First-principles data

Compound & Space group & System & Functional & Remark & Result \\
\hline
Ge$_{3}$Si$_{7}$ & Imm2 & - & Tersoff (force field) & - & volume 20.8 Å³ per atom \\
KSe$_{8}$ & I$\bar{4}$m2 & - & PBEsol & - & density 3.680 g/cm³; mean distance to the nearest neighbour 2.404 Å; lattice constant a 7.675 Å; lattice constant c 10.28 Å; mean distance from the Se site to its first shell of neighbours 2.272 Å \\
CdAlAsSe & R3m & -3% biaxial strain in the (0001) plane & PBEsol & - & energy relative to the unstrained cell 16.97 meV/atom; mean in-plane stress, positive in tension -3.691 GPa \\
α-elemental tin & - & +1.6% strain along [001], no Poisson relaxation & HSE06 & - & density of states within about 0.2 eV of the Fermi level 0.010 states/eV per atom \\
Ta$_{4}$Ge$_{3}$P & C2 & - & LDA & doubtful: it includes the strain energy of another functional's geometry & energy of formation -0.30 eV per atom \\
Zn3In2Te2 & R-3m & - & HSE06 & - & calculated band gap 0.00 eV \\
CuRu$_{2}$Sc$_{3}$ & P4/mmm & with the lattice vectors of Ti$_{3}$Ru$_{2}$Cu & PBEsol & - & density of states within about 0.2 eV of the Fermi level 0.541 states/eV per atom; Drude plasma energy (mean over directions) 5.460 eV; Drude plasma energy (in the basal plane) 5.116 eV; Drude plasma energy (along c) 6.091 eV; resistivity times mean free path, ρλ (mean over directions) 9.795 10⁻¹⁶ Ω m²; resistivity times mean free path, ρλ (in the basal plane) 11.08 10⁻¹⁶ Ω m² \\
ZnCa$_{4}$Se$_{5}$ & I$\bar{4}$m2 & - & PBEsol+U & - & volume 31.6 Å³ per atom \\
ZnCdMgSe$_{3}$ & P3m1 & - & r²SCANh & - & volume 25.8 Å³ per atom \\
Mg$_{2}$Cs$_{2}$PSb & P4mm & - & PBEsol & - & energy of formation -0.60 eV per atom \\
Ca3CdO4 & Pmmm & -1.5% biaxial strain in the (001) plane & r²SCAN+D3(BJ)-ATM & - & lowest optical phonon at the zone centre (negative if imaginary) 112.7 cm⁻¹; mean electronic relative permittivity 3.923; long-wavelength refractive index (mean over directions) 1.980 \\
LuMg$_{2}$Sr & P4/mmm & - & LDA & - & energy of formation 0.00 eV per atom \\
Al$_{5}$InAs$_{3}$Sb$_{3}$ & P3m1 & (11$\bar{2}$0) biaxial strain, ε = -1% & LDA & - & energy relative to the unstrained cell 2.089 meV/atom; mean in-plane stress, positive in tension -1.289 GPa \\
InCoIrSc & I$\bar{4}$m2 & - & PBEsol & - & density of states within about 0.4 eV of the Fermi level 0.453 states/eV per atom; highest zone-centre vibration of the computed cell 269.8 cm⁻¹ \\
CuCaSi$_{3}$ & I4mm & - & PBEsol & - & density of states within about 0.2 eV of the Fermi level 0.200 states/eV per atom; Drude plasma energy (mean over directions) 5.687 eV; Drude plasma energy (in the basal plane) 6.685 eV; Drude plasma energy (along c) 2.766 eV; resistivity times mean free path, ρλ (mean over directions) 16.90 10⁻¹⁶ Ω m²; resistivity times mean free path, ρλ (in the basal plane) 12.73 10⁻¹⁶ Ω m² \\
Zn$_{5}$HgMg$_{2}$Te$_{8}$ & P3m1 & - & PET-OMat-S+D3(BJ) (machine-learned potential) & - & volume 30.2 Å³ per atom \\